| crystal | symmetry | case | theory | remark | surface energy [J/m²] | measured |
|---|---|---|---|---|---|---|
| InCu3O2 | P2 | (100) surface, 9.1 Å film | DFT-PBEsol | doubtful: it includes the strain energy of another functional's geometry | 0.6 | - |
| (001) Cr2VO6 surface | P4_2/mnm, tetragonal | 4.3 Å film | rSCAN | doubtful: it includes the strain energy of another functional's geometry | 2.2 | - |
| (001) GaScO3 surface | Pnma, orthorhombic | 10.0 Å film | DFT-r2SCAN | - | 1.7 | - |
| (11-20) Zn2SSe surface | P3m1, trigonal | 3.9 Å film | r2SCAN+D3(BJ) | - | 0.5 | - |
| (11-20) AlIn2P2As surface | P3m1, trigonal | 10.4 Å film | DFT-PBE | - | 0.6 | - |
| (110) SnGeSSe surface | Pmc2_1, orthorhombic | 14.6 Å film | PET-OMat-S (machine-learned potential) | - | 0.2 | - |
| (100) GeTiO4 surface | Cmmm, orthorhombic | 13.0 Å film | rigid-ion Morse (force field) | - | 1.8 | - |
| (110) MoWGe2Si2 surface | P4mm, tetragonal | 9.3 Å film | DFT-PBEsol | doubtful: it includes the strain energy of another functional's geometry | 2.2 | - |
| (010) zirconium titanate surface | P2_1/m, monoclinic | 3.6 Å film | DFT-PBEsol | - | 0.6 | - |
| (100) rutile titanium(IV) oxide surface | P4_2/mnm, tetragonal | 9.2 Å film | DFT-r2SCAN | - | 1.0 | TiO2 (rutile, P42/mnm): mean surface energy = 2.2 J/m² (calorimetry) |
| (100) Al2SeS surface | Pmn2_1, orthorhombic | 7.5 Å film | DFT (LDA) | doubtful: it includes the strain energy of another functional's geometry | 0.6 | - |
| (110) theta-aluminum(III) oxide surface | - | 8.6 Å film | DFT-PBE | - | 1.8 | Al2O3 (phase not stated): mean surface energy = 0.9 J/m² |
| (11-20) GaInN2 surface | P3m1, trigonal | 8.4 Å film | PET-OMat-S+D3(BJ) (machine-learned potential) | - | 1.6 | - |
| Hf3ZrCN | Amm2 | (010) surface, 15.1 Å film | PET-OMat-S (machine-learned potential) | - | 1.7 | - |
| Hf2Ti3N5 | Immm | (001) surface, 15.3 Å film | DFT-PBEsol | - | 3.2 | - |
| (11-20) Cd2SSe surface | P3m1, trigonal | 8.6 Å film | PBE+D3(BJ) | doubtful: it includes the strain energy of another functional's geometry | 0.4 | - |